Simulation summary

the reaction HCO* → CH* + O* on Al/Rh-terminated RhAl(110) by RPBE//rev-vdW-DF2 (remark: not checked against measurements) → reaction energy relative to isolated adsorbed species, without coadsorbate interactions 0.11 eV
alpha-Al2O3 in R-3c, vacancy-mediated nitrogen diffusion on the oxygen sublattice, path: the lowest for long-range travel, charge +1 by PBEsol (remark: a rival form or path lies close; not checked against measurements) → volume of migration, defined as +∂E_m/∂p 6.0 Å3, dE_m/dε for in-plane biaxial strain, (001) plane (ε > 0 in tension) -249 meV/%, lowest (signed) strain coefficient of the migration energy among orientations, under uniaxial tension along [100] -114 meV/%, max. dE_m/dε over orientations (uniaxial stress ∥ [100], tensile ε > 0) -40 meV/%
monoclinic HfO2 in P21/c, F on O's site next to a vacancy of O, on the O site with 3 Hf neighbours at a mean 2.08 Å and the O site with 3 Hf neighbours at a mean 2.08 Å, net spin 1 μB at charge +2 and 0 μB at charge +1, in a metastable form at charge +1 by DD-r²SCAN (remark: the pair isn't bound at some charges) → (2+/+) defect level above the top of the valence band 4.44 eV, (2+/+) defect level below the bottom of the conduction band 2.14 eV
*BH3 → *BH2 + *H over Ru(0001) by harmonic transition-state theory on rev-vdW-DF2 (remark: this method missed its lab check on barriers) → log₁₀ of the forward rate constant k_f (s⁻¹) at 200 °C 11.0, log₁₀ of the forward rate constant k_f (s⁻¹) at 300 °C 11.5, log₁₀ of the forward rate constant k_f (s⁻¹) at 400 °C 11.8, 300 °C reverse rate constant per site at unit coverages, log10(k/s⁻¹) 11.4, log10 of the probability of reaction per surface impingement from the gas at 300 °C 0.0
gas-phase reaction TaI5 + H2O → TaI4(OH) + HI by PBE0-D3(BJ) → transition-state imaginary wavenumber (magnitude) 667 1/cm, R_TS(O-H) for bond breaking 1.439 Å, R_TS(Ta-I) for bond breaking 3.299 Å, d(I-H) of the forming bond in the transition state 1.753 Å, d(Ta-O) of the forming bond in the transition state 2.006 Å
NH3 binding to [Ru(H2O)6]³⁺ in water (giving [Ru(NH3)(H2O)5]³⁺ + H2O) by PBE0-D3(BJ)/SMD//B3LYP-D4 with 12 explicit outer waters (remark: the same calculation in ωB97M-V/SMD missed its lab check; the method's mean absolute error on like measurements is 2.2 log units) → common logarithm of the equilibrium binding constant at 25 °C 10.8
oxygen vacancy in amorphous gallium–zinc oxide (Ga:Zn atomic ratio 2:1) by DD-PBE0 (remark: a learned potential made the glass; not checked against measurements) → standard deviation among samples of the (+2/0) adiabatic transition level, each charge's most stable site 0.22 eV
(Mg, Si)-codoped w-AlN with Mg on 25% and Si on 25% of cation sites, 0 GPa, Al24Mg12Si12N48 quasirandom supercell, single configuration by PBEsol → static relative permittivity ε_r normal to c at constant strain 8.81, static dielectric tensor component ε_33 at fixed strain 10.13
α-quartz SiO2, chromium replacing silicon, charge +1, spin 1/2, about C2 symmetry, nucleus: Cr with 4 O at 1.67 to 1.68 Å, part of the defect and with the most spin by DD-PBE0 on HSE06 geometries (remark: not checked against measurements) → C_Q(⁵³Cr) 31.4 MHz
interstitial H near the interface of Al2O3 on As-terminated In0.5Ga0.5As(001), within the In0.5Ga0.5As layer, 1.2 Å from In0.5Ga0.5As–Al2O3 interface 2 at that layer's lower (001) face, As termination, bonding to 1 As at net charge +1 and 1 As at -1 by HSE06 (remark: one site in one model; one charge is only metastable; includes a wider rearrangement of the stack; this method missed its lab check; includes rebonding) → ΔQ = (Σ m_i ΔR_i²)^½ between charge states +1 and -1 16.4 amu^½ Å
a-Ta2O5 (4.7 OH/nm²), reaction O-H* + Ru(tmm)(CO)3 → O-Ru(CO)3(tmm·H)* (Ru(tmm)(CO)3 = tricarbonyl(trimethylenemethane)ruthenium) at a full inhibitor layer of bis(dimethylamino)dimethylsilane (bound by SiMe2(NMe2)2 + H* → SiC4H12N* + C2H7N; 3.1 per nm²), less one molecule per cell,, 1.27 nm² surface unit cell by r²SCAN+rVV10 (remark: not checked against measurements; one patch of a glass that a learned potential made; the slab has a lower form) → ΔE_rxn (separated reactants → adsorbed products) -0.40 eV
ScCu2 in I4/mmm, r2SCAN structure by r²SCAN + Boltzmann transport with a constant mean free path (remark: this method missed its lab check) → low-field ordinary Hall constant at 295 K for a field applied along the a direction (positive if hole-like) -1.72 ×10⁻¹⁰ m³/C, ordinary Hall resistivity per unit field ρ_H/B at 295 K for weak B along c (negative for electron-like conduction) 2.55 ×10⁻¹⁰ m³/C, 295 K ordinary Hall coeff. (low field, avg. over directions, − for electrons, + for holes) -0.297 ×10⁻¹⁰ m³/C
beryllium-substituted zincblende GaN with a cation-site dopant fraction of 6.25% balanced by vacancies at 2.08% of the nitrogen positions, 0 GPa, Ga45Be3N47 quasirandom supercell, single configuration by r²SCAN+rVV10 → average effective coordination number of Ga 3.9, average bond length of Ga 1.940 Å, average effective coordination number of Be 3.3, average bond length of Be 1.730 Å, average effective coordination number of N 3.9, average bond length of N 1.923 Å
hexagonal-phase La2O3(0001) hydroxylated to 10.0 OH groups/nm², reaction OH* + aniline → NHPh* + H2O, surface cell area 1.20 nm², p = 10 Pa by transition-state theory on ωB97M-V//r²SCAN+rVV10 (remark: r2SCAN+rVV10 missed its lab check on sticking probabilities; includes a rearrangement of the surface; the slab has a lower form; the surface has many forms, and lower ones may exist) → log10 of the site-normalized net reaction rate in s⁻¹ at 150 °C, with competing channels neglected -4.2, log10 of the site-normalized net reaction rate in s⁻¹ at 250 °C, with competing channels neglected -2.8, log10 of the site-normalized net reaction rate in s⁻¹ at 350 °C, with competing channels neglected -1.9, log10 of the site-normalized net reaction rate in s⁻¹ at 450 °C, with competing channels neglected -1.2
(Mg, Si)-codoped w-AlN with Mg on 8.33% and Si on 8.33% of cation sites, (0001) layer biaxially strained by +2%, one Al40Mg4Si4N48 quasirandom cell, no configurational averaging by LDA (remark: not checked against measurements) → static relative permittivity ε_r normal to c at constant strain 8.64, static dielectric tensor component ε_33 at fixed strain 10.20
Zn substituting for Al at the Σ5 (310)[001] symmetric tilt grain boundary in RuAl with the CsCl structure, one solute per 0.84 nm² of boundary area by RPBE (remark: not checked against measurements) → Rice-Wang ΔW_sep per solute, most favorable free-surface site on either side of the fracture (< 0 embrittling) -0.19 eV
ZnSe, nickel replacing zinc by r2SCAN → nearest-neighbour distance d_NN of Ni (neighbour: Se), charge +1 2.39 Å, distance of the Ni atom from the lattice site, charge +1 0.07 Å, nearest-neighbour distance d_NN of Ni (neighbour: Se), charge 0 2.40 Å, distance of the Ni atom from the lattice site, charge 0 0.11 Å, nearest-neighbour distance d_NN of Ni (neighbour: Se), charge -1 2.38 Å, distance of the Ni atom from the lattice site, charge -1 0.03 Å
the gas-phase dissociative ionization e⁻ + WCl5(SMe2) → WCl5⁺ + Me2S + 2 e⁻ by B2GP-PLYP-D3(BJ)//ωB97X-D3(BJ) (remark: not checked against measurements) → thermodynamic energy threshold E_thr at 0 K 9.54 eV
B2 RhGa in Pm-3m, r2SCAN-optimized geometry by PBEsol → mean Fermi velocity v_F 7.83 ×10⁵ m/s
W-substituted beta-Ga2O3 (C2/m, Ga-site fraction 2.5%, dopant concentration 9.5×10²⁰ cm⁻³), r2SCAN cell dimensions of the dopant-free crystal, periodic neutral dopants on 6-coordinate sites with O ligands, spin-orbit effects excluded by LAK on r²SCAN geometries (remark: the same calculation in HSE06 missed its lab check; dopant states pin the Fermi level, so the carrier count is an estimate) → Burstein–Moss shift ΔE_BM (undoped host, rigid bands, same electron concentration) 0.150 eV, optical mass m_opt of the unperturbed host bands filled to the same electron concentration 0.290 mₑ, unscreened plasma energy of the undoped host in the rigid-band approximation at the same electron concentration 0.425 eV
diamond-cubic Ge in Fd-3m, Se on Ge's site, net spin 1 μB at charge +1 and 0 μB at charge 0 by HISS (remark: such values missed their lab check) → vertical emission energy for radiative capture of an electron by the defect in charge state +1 0.23 eV, vertical photoionization energy for electron emission from charge state 0 0.26 eV, vertical photoluminescence energy for hole capture at charge 0 0.81 eV, vertical valence-band-to-defect transition energy, initial charge +1 0.84 eV
the aqueous conversion of [Zn(HCO3)(OH)(H2O)3] (trigonal bipyramidal, singlet, ligand bound by 1 O, protonated at O) to [Zn(HCO3)(OH)(H2O)2] (tetrahedral, singlet, ligand bound by 1 O, protonated at O), balanced by liquid water; ligand, in any protonation state: carbonate by LC-ωPBE-D3(BJ)/SMD//B3LYP-D4 with no outer waters (remark: not checked against measurements) → standard Gibbs energy change at 25 °C -8.7 kJ mol⁻¹
saddle point for the gas-phase MoO2Cl2 + N2H4 → MoO(NH2NH)(OH)Cl2 addition, via the spin-singlet route by ωB97X-D3(BJ) → imaginary frequency magnitude 1505 1/cm, sum of Hirshfeld charges on the atoms of the first reactant -0.20 e
ordered Hf0.5Zr0.5O2 in Pc, tungsten replacing hafnium neighboring nitrogen replacing oxygen, polar o-phase, (001) planes stacked Hf/Zr/Hf/Zr, q = +1, O site with 2 × d(Hf–O) of 2.04–2.13 Å and 1 × d(Zr–O) of 2.17 Å by r2SCAN → Q_Hf (Bader, single atom at r = 3.0 Å from the defect centre) 2.64 e, average net Bader charge of 2 oxygen atoms at a distance of 3.1 Å from the defect centre -1.31 e, Q_O (Bader, single atom at r = 3.2 Å from the defect centre) -1.32 e, Q_O (Bader, single atom at r = 3.4 Å from the defect centre) -1.34 e, Q_Zr (Bader, single atom at r = 3.5 Å from the defect centre) 2.68 e, average net Bader charge of 2 oxygen atoms at a distance of 3.5 Å from the defect centre -1.33 e
gas-phase reaction SiMe3(OMe) + H2O → SiMe3(OH) + MeOH by transition-state theory on CCSD(T)//PBE0-D3(BJ) (remark: not checked against measurements; the barrier from the reactants' complex may be much higher) → log10(k_obs/s⁻¹) under pseudo-first-order conditions, 100 Pa co-reactant, 200 °C -12.3, log10(k_obs/s⁻¹) under pseudo-first-order conditions, 100 Pa co-reactant, 300 °C -9.8, log10(k_obs/s⁻¹) under pseudo-first-order conditions, 100 Pa co-reactant, 400 °C -8.1
Al in Fm-3m, gallium at a substitutional site by LAK + defect scattering theory → residual resistivity per atomic percent in the dilute limit 0.203 μΩ cm per at.%
free pair of neutral potassium and indium atoms, energetically most favorable electronic state identified by scalar-relativistic r²SCAN → highest occupied molecular orbital (HOMO) energy at r = 0.6 Å -3.13 eV, highest occupied molecular orbital (HOMO) energy at r = 0.7 Å -3.58 eV, highest occupied molecular orbital (HOMO) energy at r = 0.8 Å -3.64 eV, highest occupied molecular orbital (HOMO) energy at r = 0.9 Å -3.74 eV, highest occupied molecular orbital (HOMO) energy at r = 1 Å -3.77 eV, highest occupied molecular orbital (HOMO) energy at r = 1.1 Å -3.73 eV
elementary step NH3* → NH2* + H* on Cl-covered Rh(111) with 4.0 preadsorbed Cl atoms per nm², 1.01 nm² surface supercell by r²SCAN+rVV10//rev-vdW-DF2 (remark: the same calculation in rev-vdW-DF2 missed its lab check on clean surfaces' barriers; the slab's lower magnetic state isn't used) → activation energy (E_a) relative to the adsorbed reactant state 1.56 eV, reverse reaction barrier with respect to separately adsorbed products 1.11 eV, transition-state level on the energy profile, with the gas-phase reactant as zero 0.20 eV, transition-state energy relative to that on the clean surface, both referenced to the gas phase 0.08 eV
dissociative electron ionisation of an isolated PtBr2 molecule into PtBr⁺, atomic bromine and 2 outgoing electrons by CCSD(T)//ωB97X-D3(BJ) (remark: not checked against measurements) → thermodynamic energy threshold E_thr at 0 K 12.40 eV
otherwise hydrogen-terminated silicon (001)-(2×1) with one germanium atom in the nearest equivalent top site not bonded to the reaction site, reaction Cl* + H* → HCl(g) (recombinative desorption) at the two atoms of one dimer (Si-Cl and Si-H), surface cell area 2.36 nm² by rev-vdW-DF2//r²SCAN+rVV10 (remark: not checked against measurements) → energy of reaction to the separated products 2.82 eV
complex of MoO2ClI with AlClI2 formed when MoO2Cl2 and AlI3 exchange ligands in the gas phase, spin multiplicity 1 by ωB97X-D3(BJ) → separation of the aluminum and chlorine atoms between which the reaction forms a bond 2.18 Å, Mayer bond order of the Al–Cl bond formed in the reaction 0.84
β-Si3N4(10-10) with 4.5 surface NH2 and 4.5 surface NH species per square nanometre, reaction N-H* + HfCl4 → N-HfCl3* + HCl (first ligand exchange), surface cell area 1.32 nm² by HSE06-D3(BJ)//r²SCAN+rVV10 (remark: r2SCAN+rVV10 missed its lab check on barriers) → ΔE‡ (from the adsorbed state) 0.47 eV, relative energy of the transition state (zero = separated reactants) -1.87 eV, reverse barrier height with respect to the products in their adsorbed state 0.39 eV, ΔE‡_overall, largest rise from any state to a subsequent one, desorption step included 1.60 eV